First-principles data

Mg3ZnBi2Sb2N8 [P1, No. 1] | DFT (LDA) (remark: doubtful: it includes the strain energy of another functional's geometry) | formation energy referenced to the Pmn21 phases of Mg2BiSbN4 and Zn2BiSbN4 2.262 meV atom⁻¹